First-principles data

| crystal | symmetry | system | method | remark | result |
|---|---|---|---|---|---|
| monoclinic gallium sesquioxide | - | Ge_Ga–O_i complex, S = 1/2 center of charge 0 and roughly C1 symmetry, on the Ga site coordinated by 4 O at 1.84 Å on average | DD-PBE0 on HSE06 geometries | this charge is never the stable one | N↑ − N↓ summed over all Ga atoms -0.01 electrons; N↑ − N↓ summed over all Ge atoms 0.00 electrons; N↑ − N↓ summed over all O atoms 1.01 electrons |
| zinc-blende gallium monophosphide | F-43m | P_Ga, q = -1, S = 1/2, approximately C_3v symmetry | PBEsol on HSE06 geometries | - | N↑ − N↓ summed over all Ga atoms 0.19 electrons; N↑ − N↓ summed over all P atoms 0.81 electrons |
| wurtzite GaN | P63mc | Ru on Ga's site, charge +2, spin 1/2, about Cs symmetry | DD-PBE0 on HSE06 geometries | - | N↑ − N↓ summed over all Ga atoms 0.07 electrons; N↑ − N↓ summed over all N atoms 0.30 electrons; N↑ − N↓ summed over all Ru atoms 0.63 electrons |